Calculated properties

formula; symmetry; case; theory; remark; result
Zr4ZnN3 (zirconium zinc nitride); P63/mmc; magnesium-on-zinc substitution, 1 in every 6 substituted; r2SCAN+rVV10; -; N(E) within ~0.4 eV of EF 0.386 states/eV per atom
Sc2PBi; P63/mmc; -; PET-OMat-S (machine-learned potential); -; volume 22.5 Å³ per atom
Mn-Fe-Co compound Mn2Fe7Co; P1; -; MEAM (force field); -; "vt (polycrystal) 3.122 km/s; Debye temperature from elastic wave velocities 456.7 K"
CrNi5; P-62m; -; LDA; -; net magnetic moment μ 0.00 Bohr magnetons per atom
InAlPSb; P3m1; -; r2SCAN; -; "unit cell dimension a 4.262 angstrom; c 6.993 angstrom; density ρ 4.446 g/cm³; average nearest-neighbor distance 2.496 angstrom; shortest interatomic distance d_min 2.373 angstrom"
In6N4PAs; P3m1; carbon-on-nitrogen substitution (site 3 of 4), 1 in every 12 substituted; LAK; doubtful: it includes the strain energy of another functional's geometry; substitutional energy 2.22 eV
Nb-Ru-Rh-Al compound NbRuRhAl; P4mm; (110)-oriented surface, 6.3 Å thick film; r2SCAN; -; N(E) within ~0.2 eV of EF 0.523 states/eV per atom
Ca4PtAu; P4/mmm; (101) surface, 12.1 Å film; HSE06; -; computed VBM–CBM gap 0.00 eV
CdZn4SeTe4; R3m; -; r2SCAN; -; volume 28.6 Å³ per atom
Rb2NiAs2 (rubidium nickel arsenide); Cmcm; -; LDA; -; computed gap between the highest occupied and lowest unoccupied levels 0.027 eV
La2ScPdO6; C2/m; F substituting for O (4-fold site), 1 in 18; PBEsol; -; substitutional energy -0.77 eV
Ga2NP(110) surface; Pmc21; 15.2 Å thick film; r2SCAN+D3(BJ)-ATM; -; surface formation energy 0.89 J/m2
Ag2Zn4AlGaO8; Amm2; -; HSE06; -; formation energy from the elements -1.56 eV per atom
Li3MoO3F3; R3; -; PBEsol0; -; volume 9.9 Å³ per atom
CdZn4S4Se; I-4m2; -; PET-MAD-S 1.6 (machine-learned potential); -; "shear modulus (VRH average) 27.90 GPa; VRH Young's modulus 73.69 GPa; elastic stiffness c11 113.4 GPa; elastic stiffness c12 33.22 GPa; elastic stiffness c13 57.24 GPa; elastic stiffness c33 94.59 GPa"
Ti-Mo compound TiMo7; P4/mmm; neutral molybdenum monovacancy (site 3 of 4), 32-atom supercell; HSE06; -; N(E) within ~0.4 eV of EF 0.558 states/eV per atom
Li6Nb2PO6; P1; dopants far apart; PBEsol; doubtful: the reference from which the result counts may be unsound; energy change ΔE on forming the pair from isolated defects -0.018 eV
TaNb3Fe4Co4Ga4; P-43m; -; PBEsol; -; ΔH_mix relative to NbFeCoGa (F-43m) and TaFeCoGa (F-43m) -0.069 meV per atom
Pt-In compound Pt2In3; -; (0001) surface slab, around 11 angstroms thick, outermost indium swapped out for zinc; HSE06; doubtful; work function Φ 4.57 eV
magnesium heptaboride; C2/m; tellurium-on-magnesium substitution (12-fold site), 1 in every 8 substituted; PBEsol+D3(BJ); doubtful: it includes the strain energy of another functional's geometry; substitutional energy 7.74 eV
ScCoC2 (scandium cobalt carbide); -; (100) surface slab, around 12 angstroms thick, outermost cobalt swapped out for iridium; HISS; -; N(E) within ~0.2 eV of EF 0.176 states/eV per atom
NiAs-type niobium monosulfide(10-10) surface; -; 11.3 Å thick film; HSE12s; -; N(E) within ~0.2 eV of EF 0.446 states/eV per atom
CdZnGeO4; I212121; silicon-on-germanium substitution, 1 in every 4 substituted; HSEsol; -; "computed widest band gap in the vicinity of the Fermi level 3.303 eV; computed gap between the highest occupied and lowest unoccupied levels 3.303 eV"
vacancy-ordered double perovskite rubidium hexachlorozirconate(111) surface; -; 17.5 Å thick film; HSE06; -; surface formation energy 0.05 J/m2